First-principles data

Within GGA-PBEsol, ordered Hf$_{0.125}$Ti$_{0.875}$Si in #6 (uniaxial strain ε = -0.5% along [010]) is found to have a density of states within about 0.4 eV of the Fermi level of 0.389 states/eV per atom, an energy relative to the unstrained cell of 0.295 meV/atom and a uniaxial stress, positive in tension of -1.046 GPa.
MoZrHfN$_{3}$ in #156 was studied in PBE+D3(BJ)-ATM+SOC, where its density of states within about 0.4 eV of the Fermi level equals 0.325 states/eV per atom.
ZrWN2 in P-6 was studied in LAK, where its density of states within about 0.4 eV of the Fermi level equals 0.148 states/eV per atom.
Within GGA-PBE, Nb$_{3}$Na$_{2}$S$_{6}$ in #155 (remark: doubtful) is found to have a density of states within about 0.4 eV of the Fermi level of 0.294 states/eV per atom.
Co3Al in P-3m1 (-3% uniaxial strain along [11-20]) was studied in GGA-PBEsol, where its density of states within about 0.4 eV of the Fermi level equals 1.001 states/eV per atom and its largest spin moment on one atom equals 1.639 μB.
Cu$_{3}$Ba$_{2}$YO$_{7}$ in #47 (uniaxial strain ε = +3% along [100]) was studied in r2SCAN meta-GGA, where its density of states within about 0.4 eV of the Fermi level equals 0.297 states/eV per atom and its uniaxial stress, positive in tension equals 4.321 GPa.
ordered WGe$_{0.2}$Si$_{1.8}$ in #42 was studied in GGA-PBE (remark: doubtful: the average over energy may be far from the value at the Fermi level itself, and can even change the other way), where its density of states within about 0.4 eV of the Fermi level equals 0.149 states/eV per atom.
Pd$_{2}$Co$_{3}$ in #139 (AFM, alternating (100) planes) was studied in GGA-PBEsol, where its density of states within about 0.4 eV of the Fermi level equals 1.662 states/eV per atom, its largest spin moment on one atom equals 1.855 μB and its energy relative to the ferromagnetic start equals 167.9 meV per Co atom.
NbVO4 in Pmn21 (+0.75% uniaxial strain along [010]) was studied in r2SCAN+rVV10, where its density of states within about 0.4 eV of the Fermi level equals 0.361 states/eV per atom, its spin polarisation near the Fermi level equals 81.22 % and its largest spin moment on one atom equals 1.744 μB.
AuAlSb4O12 in P2/m was studied in PBE+U (remark: doubtful), where its density of states within about 0.4 eV of the Fermi level equals 0.103 states/eV per atom.
Sn$_{3}$GaHf$_{5}$ in #193 (-1.5% [1$\bar{1}$00] uniaxial strain, lateral dimensions fixed) was studied in r2SCAN meta-GGA, where its density of states within about 0.4 eV of the Fermi level equals 0.503 states/eV per atom.
Within AM05, TiTaSi in Pnma (on the lattice of HfTaSi) is found to have a density of states within about 0.4 eV of the Fermi level of 0.623 states/eV per atom.
Within GGA-PBEsol, Na9Ga4 in Cmcm (-4.5% biaxial strain in the (001) plane) is found to have a density of states within about 0.4 eV of the Fermi level of 0.461 states/eV per atom and a mean in-plane stress, positive in tension of -2.291 GPa.
WTa3STe7 in Pm was studied in rev-vdW-DF2, where its density of states within about 0.4 eV of the Fermi level equals 0.520 states/eV per atom.
Within r2SCAN meta-GGA, Cd2Mn2O7 in Fd-3m is found to have a density of states within about 0.4 eV of the Fermi level of 0.422 states/eV per atom, a spin polarisation near the Fermi level of 96.89 % and a largest spin moment on one atom of 2.587 μB.
Within GGA-PBE, W3AlC2 in P63/mmc is found to have a density of states within about 0.4 eV of the Fermi level of 0.655 states/eV per atom.
Within DFT-LDA, ordered VNiSn$_{0.25}$Si$_{0.75}$ in #215 (uniaxial strain ε = -2.4% along [111]) (remark: doubtful) is found to have a density of states within about 0.4 eV of the Fermi level of 0.959 states/eV per atom and a spin polarisation near the Fermi level of 67.54 %.
Within DFT-LDA, B2NP in P3m1 (at 6 GPa) is found to have a density of states within about 0.4 eV of the Fermi level of 0.227 states/eV per atom.
Within DFT-LDA, ordered PtS$_{0.5}$Se$_{1.5}$ in #11 (-1.5% [001] uniaxial strain, lateral dimensions fixed) is found to have a density of states within about 0.4 eV of the Fermi level of 0.236 states/eV per atom.
Within DFT-LDA, GaB2P3 in P3m1 is found to have a density of states within about 0.4 eV of the Fermi level of 0.074 states/eV per atom.
Within GGA-PBEsol, W2ReO9 in Cmmm is found to have a density of states within about 0.4 eV of the Fermi level of 0.135 states/eV per atom.
Within revTPSS, Bi$_{3}$La$_{5}$ in #193 is found to have a density of states within about 0.4 eV of the Fermi level of 1.004 states/eV per atom.
Within GGA-PBEsol, InAuO in Cmme (at 9 GPa) is found to have a density of states within about 0.4 eV of the Fermi level of 0.144 states/eV per atom.
Within TPSS, KCoNiIn9 in P-6m2 (-2.4% biaxial strain in the (10-10) plane) (remark: doubtful: the k-mesh, or the interpolation on it, may be too coarse) is found to have a density of states within about 0.4 eV of the Fermi level of 0.322 states/eV per atom.
Within r2SCAN meta-GGA, Ni$_{2}$CoB$_{3}$ in #12 (at 1.5 GPa) is found to have a density of states within about 0.4 eV of the Fermi level of 0.339 states/eV per atom.
MoW$_{2}$NbSe$_{8}$ in #187 (-3% biaxial strain parallel to (0001)) was studied in GGA-PBE (remark: doubtful), where its density of states within about 0.4 eV of the Fermi level equals 0.244 states/eV per atom.
Within vdW-DF-C09, Ni$_{5}$PdCoFe$_{7}$ in #99 (-0.5% biaxial strain parallel to (001)) is found to have a density of states within about 0.4 eV of the Fermi level of 0.932 states/eV per atom, a spin polarisation near the Fermi level of -24.30 % and a largest spin moment on one atom of 2.617 μB.
Within GGA-PBE, W$_{3}$Hf$_{3}$C$_{5}$ in #8 (+1% biaxial strain parallel to (001)) is found to have a density of states within about 0.4 eV of the Fermi level of 0.366 states/eV per atom.
Within GGA-PBE, NbSi$_{6}$C$_{7}$ in #160 (+2% biaxial strain parallel to (0001)) is found to have a density of states within about 0.4 eV of the Fermi level of 0.170 states/eV per atom, an energy relative to the unstrained cell of 13.61 meV/atom and a mean in-plane stress, positive in tension of 9.477 GPa.
Within RPBE, Ta5WC6 in Cmmm is found to have a density of states within about 0.4 eV of the Fermi level of 0.347 states/eV per atom.
NiCo$_{2}$RuSi$_{8}$ in #8 (at 4 GPa) was studied in DFT-LDA, where its density of states within about 0.4 eV of the Fermi level equals 0.344 states/eV per atom.
V$_{2}$AlO$_{4}$ in #227 was studied in DFT-LDA, where its density of states within about 0.4 eV of the Fermi level equals 0.685 states/eV per atom, its spin polarisation near the Fermi level equals 1.47 % and its largest spin moment on one atom equals 0.210 μB.